DFT results

Task: estimate the a fit to the RPA's screening (on r2SCAN's bands) result for Rb2H2TeSe (Pm).
Answer: range-separation parameter μ 1.14 Å⁻¹

Q: What does a fit to the RPA's screening (on r2SCAN's bands) give for InAlSe3 (Cmc2_1)?
A: The range-separation parameter μ is 1.19 Å⁻¹.

Q: What does a fit to the RPA's screening (on r2SCAN's bands) give for GeNF (Pca2_1)?
A: The range-separation parameter μ is 1.37 Å⁻¹.

Q: What does a fit to the RPA's screening (on r2SCAN's bands) give for BaH2TeO2F4 (Pmn2_1)?
A: The range-separation parameter μ is 1.35 Å⁻¹.

Task: estimate the a fit to the RPA's screening (on r2SCAN's bands) result for SrSiP2 (I-42d).
Answer: range-separation parameter μ 1.24 Å⁻¹

Task: estimate the a fit to the RPA's screening (on r2SCAN's bands) result for NaAgTe (Pnma).
Answer: range-separation parameter μ 1.17 Å⁻¹

Task: estimate the a fit to the RPA's screening (on r2SCAN's bands) result for KNa2BP2 (I4/mmm).
Answer: range-separation parameter μ 1.09 Å⁻¹

Task: estimate the a fit to the RPA's screening (on r2SCAN's bands) result for NaInSe2 (I-42d).
Answer: range-separation parameter μ 1.11 Å⁻¹

Q: What does a fit to the RPA's screening (on r2SCAN's bands) give for KSnH3 (Cm)?
A: The range-separation parameter μ is 1.10 Å⁻¹.

Q: What does a fit to the RPA's screening (on r2SCAN's bands) give for ordered Cs0.5Li0.5Cl (P4/nmm)?
A: The range-separation parameter μ is 1.26 Å⁻¹.

Q: What does a fit to the RPA's screening (on r2SCAN's bands) give for Cu2Ga2Se3S (C2)?
A: The range-separation parameter μ is 1.23 Å⁻¹.

Q: What does a fit to the RPA's screening (on r2SCAN's bands) give for KBiO2 (C2/c)?
A: The range-separation parameter μ is 1.27 Å⁻¹.

Q: What does a fit to the RPA's screening (on r2SCAN's bands) give for InSbBr6 (C2)?
A: The range-separation parameter μ is 1.16 Å⁻¹.

Task: estimate the a fit to the RPA's screening (on r2SCAN's bands) result for NaTlCl3 (R3).
Answer: range-separation parameter μ 1.20 Å⁻¹

Task: estimate the a fit to the RPA's screening (on r2SCAN's bands) result for Tl2SnBr2F4 (C2/m).
Answer: range-separation parameter μ 1.23 Å⁻¹

Q: What does a fit to the RPA's screening (on r2SCAN's bands) give for Zr2HS3Br3 (Cm)?
A: The range-separation parameter μ is 1.22 Å⁻¹.

Task: estimate the a fit to the RPA's screening (on r2SCAN's bands) result for Cs2NaAlAs2 (Ibam).
Answer: range-separation parameter μ 1.13 Å⁻¹

Q: What does a fit to the RPA's screening (on r2SCAN's bands) give for Mg2Al2Se5 (P-3m1)?
A: The range-separation parameter μ is 1.20 Å⁻¹.

Task: estimate the a fit to the RPA's screening (on r2SCAN's bands) result for CsYTe2 (R-3m).
Answer: range-separation parameter μ 1.15 Å⁻¹

Q: What does a fit to the RPA's screening (on r2SCAN's bands) give for Ca3In2N4 (C2/m)?
A: The range-separation parameter μ is 1.35 Å⁻¹.

Q: What does a fit to the RPA's screening (on r2SCAN's bands) give for KICl4 (I4/mcm)?
A: The range-separation parameter μ is 1.19 Å⁻¹.

Q: What does a fit to the RPA's screening (on r2SCAN's bands) give for Cs3BiCl6 (Fm-3m)?
A: The range-separation parameter μ is 1.15 Å⁻¹.

Q: What does a fit to the RPA's screening (on r2SCAN's bands) give for alpha-V2O5?
A: The range-separation parameter μ is 1.31 Å⁻¹.

Q: What does a fit to the RPA's screening (on r2SCAN's bands) give for CsAuF3 (I4/mmm)?
A: The range-separation parameter μ is 1.15 Å⁻¹.